Calculations on the reaction N-SiH(NMe2)2* + N → N-SiH(NMe2)(NMeCH2)* + NH (hydrogen abstraction by a radical; following N-H* + SiH(NMe2)3 → N-SiH(NMe2)2* + HNMe2; the grafted Si is bonded to one NH of the surface) on β-phase Si3N4(0001) at coverages of 6.0 NH2 nm⁻² and 6.0 NH nm⁻² (A_cell = 1.50 nm²) with HSE06-D3(BJ)//r2SCAN+rVV10 (remark: not checked against measurements; its electronic state is in doubt) yield a reaction energy (from the separated reactants to the adsorbed products, before desorption) of 0.05 eV and a desorption energy of the gaseous product of 0.35 eV. Calculations on Si on Hf's site next to Si on Hf's site in HfZrO4 [Pc] (polar orthorhombic phase, Hf and Zr in alternate (001) planes, charge -1, spin 1/2, about C1 symmetry, nucleus: Hf with 7 O at 2.10 to 2.24 Å, 3.68 Å from the atom with the most spin) with DD-PBE0 on HSE06 geometries (remark: this charge is never the stable one) yield a net spin on the atom (in its Voronoi cell) of 0.007 electrons. With r²SCAN, we obtain for chlorine replacing carbon adjacent to phosphorus replacing silicon (ClC–PSi) in 4H-silicon carbide (4H polytype, charge 0, Cs symmetry, atom: the defect's P, with 3 C and 3 Si as neighbours) a single-atom (Einstein) wavenumber (stiffest axis, with all other atoms held) of 528 cm-1, a single-atom (Einstein) wavenumber (middle axis, with all other atoms held) of 525 cm-1 and a single-atom (Einstein) wavenumber (softest axis, with all other atoms held) of 388 cm-1. With LAK on r2SCAN geometries, we obtain for an O atom (bonded to 1 In and 2 Zn; 2.86 Å from the defect) at interstitial H (charge +1; as a hydroxyl; nearest metals Zn at 2.4 Å, In at 2.7 Å, In at 2.7 Å, Zn at 2.9 Å and Zn at 3.0 Å) in amorphous multicomponent oxide with In, Ga and Zn cations in a mole ratio of 2:1:3 (remark: such values missed their lab check; a learned potential made the glass) a quadrupole coupling C_Q of ¹⁷O of 4.56 MHz. Calculations on TiO2 in the rutile structure with Ti partially replaced by Y and V (1 and 1, respectively, in 16 formula units) (lowest-energy config. found, stress = 0, SG P1, ideal rutile axes, a ≤ b) with DFT-LDA (remark: not checked against measurements; the rutile cell can't hold a distortion that may lower it; the cell is polar, so this may be a frozen ferroelectric's response; undoped rutile TiO2 comes out much too soft; includes local shifts around the defects) yield an ionic polarization from formal charges of 5.5 μC/cm². With r2SCAN on HSE06 geometries, we obtain for hafnium replacing gallium adjacent to zinc replacing gallium (HfGa–ZnGa) in β-gallium oxide [No. 12] (charge +1, spin 1/2, on the Ga site with 4 O at a mean 1.84 Å and the Ga site with 6 O at a mean 2.00 Å, about C1 symmetry, nucleus: O with 3 Ga at 1.87 to 2.03 Å, 2.38 Å from the atom with the most spin) a quadrupole coupling eQVzz/h of ¹⁷O of 0.72 MHz and a net spin on the atom (in its Voronoi cell) of 0.274 electrons. With r²SCAN, we obtain for an O atom (bonded to 3 In and 1 Ga; to 2 In and 1 Ga without the defect; 3.26 Å from the defect) at interstitial H (charge -1; as a hydroxyl; nearest metals In at 2.7 Å, In at 2.8 Å, In at 2.8 Å, In at 3.0 Å and In at 3.0 Å) in amorphous multicomponent oxide with In, Ga and Zn cations in a mole ratio of 10:1:1 (remark: such values missed their lab check; a learned potential made the glass; metals trap two of the electrons, and in HSE06 such forms are almost never as stable as charge +1; includes a lasting rearrangement of the glass) a quadrupole coupling C_Q of ¹⁷O of 2.81 MHz and a field-gradient asymmetry η of 0.78. Calculations on m-HfO2 (space group P21/c) with La on 12.5% of the cations and 3.12% of the O sites vacant for charge compensation, dopants filling successive adjacent cation planes perpendicular to the polar phase's a axis (relaxed lattice, Hf28La4O62 simulation cell) with r²SCAN (remark: not checked against measurements) yield an energy relative to the polar Pca21 phase of -36.1 meV per formula unit. Calculations on the reaction Mo(C6H6)2* + O* → Mo(cyclo[CCHCHCHCHCH])(C6H6)* + OH* on Mo(321) precovered with 10.8 O per nm² (slab cell with a surface area of 1.67 nm²) with harmonic transition-state theory on RPBE//rev-vdW-DF2 (remark: includes a transfer of charge that depends on the cell, and is probably overstated; an adsorbed state may be short-lived; it may split as it lands; the barrier may be too high, as the path starts above the reactants' lowest state; may be too fast, as any rise to the separated fragments isn't counted) yield a log10 of the forward rate constant in s⁻¹ (200 °C, per site at unit coverages) of -27.1, a log10 of the forward rate constant in s⁻¹ (300 °C, per site at unit coverages) of -20.3 and a log10 of the forward rate constant in s⁻¹ (400 °C, per site at unit coverages) of -15.6. With r²SCAN, we obtain for C diffusion along the coincidence interface of Mo(110) with bcc Ta(110) (CSL-type match of 9:8 surface cells, in-plane rotation 19.5°, Ta strain 1.1% and 1.1%) (remark: this method missed its lab check; an idealized interface; metastable, as the host can rebuild around the defect; the defect probably lies lower away from the interface; an atom of the conductor has entered the other material) a migration barrier of the interstitial C (along [-111]) of 1.39 eV and a migration barrier of the interstitial C (along [1-12]) of 1.39 eV. With transition-state theory on rev-vdW-DF2 on r2SCAN+rVV10 geometries, we obtain for one Ar atom in amorphous SnO2 (remark: not checked against measurements; a learned potential made the glass; uncertain by an order of magnitude or more; a real film may be far more permeable; in some cells a lower path may be missing, or what the saddle joins is unconfirmed, or the top is approximate, as no saddle converged) a log10 of the permeability in mol/(m s Pa) (dilute gas, 25 °C, median over 5 cells) of -94.1, a log10 of the permeability in mol/(m s Pa) (dilute gas, 200 °C, median over 5 cells) of -64.6 and a log10 of the permeability in mol/(m s Pa) (dilute gas, 400 °C, median over 5 cells) of -49.6. Calculations on the reaction Ru(acac)3* → Ru(CH3C(O)CHC(CH2)O)(acac)2* + H* on Ru(0001) precovered with 5.7 NH per nm² (1.59 nm² cell, acac: acetylacetonate) with harmonic transition-state theory on r2SCAN+rVV10//rev-vdW-DF2 (remark: the same calculation in rev-vdW-DF2 missed its lab check on clean surfaces' barriers; any barrier to entering the layer is left out; may be too fast, as any rise to the separated fragments isn't counted) yield a log10 of the reaction probability per collision from the gas (300 °C, if the layer doesn't block it) of 0.0. Calculations on the recoil ejection of SiBr from the surface of (2×1)-reconstructed Si(100) surface with one H per dimer atom, of which 6.8 per nm² are then replaced with Br (entire SiBr fragment knocked perpendicularly away from the surface, initially held by 3 Si–Si bonds with its Si atom 2.10 Å lower than the highest atom, lateral cell area 1.18 nm², 0 K) with r²SCAN (remark: Bader's method divides the host's own bonds unreliably) yield a Bader charge of the kicked Si (before the kick) of 0.59 e and a mean Bader charge of the Si bonded to it (before the kick) of 0.21 e. Calculations on an ordered monolayer of the carboxylic acid C9H18O2 (R-COOH → RCOO* + ½ H2, R = octyl) on bare Cu(110) (4.46 molecules per nm², 2 per cell) with r2SCAN+rVV10 on rev-vdW-DF2 geometries (remark: not checked against measurements; a thicker slab binds a little more weakly) yield a reaction energy per molecule (from the uncoated surface and the gas, negative if favourable) of -2.02 eV. Calculations on adsorbed Ni(CH3)Cl + adsorbed H → adsorbed NiCl + adsorbed CH4 on Al-terminated Ni2Al3(10-11) with harmonic transition-state theory on optB88-vdW//rev-vdW-DF2 (remark: the same calculation in rev-vdW-DF2 missed its lab check on barriers; the saddle is only one stage's, and another may be higher; DFT didn't follow the whole path) yield a log10 of the forward rate constant in s⁻¹ (200 °C, per site at unit coverages) of -0.4, a log10 of the forward rate constant in s⁻¹ (300 °C, per site at unit coverages) of 2.0, a log10 of the forward rate constant in s⁻¹ (400 °C, per site at unit coverages) of 3.6 and a log10 of the backward rate constant in s⁻¹ (300 °C, per site at unit coverages) of 1.5. Calculations on a Ga atom (neighbours O at 1.79, 1.86, 1.87 and 1.92 Å; nearest metal In at 3.02 Å; 3.35 Å from the defect) at interstitial H (charge +1; as a hydroxyl; nearest metals Ga at 2.4 Å, Ga at 2.6 Å, Ga at 2.8 Å, In at 3.1 Å and Zn at 3.1 Å) in amorphous multicomponent oxide with In, Ga and Zn cations in a mole ratio of 2:1:1 with LAK on r2SCAN geometries (remark: such values missed their lab check; a learned potential made the glass) yield a quadrupole coupling C_Q of ⁷¹Ga of -15.6 MHz and a field-gradient asymmetry η of 0.76.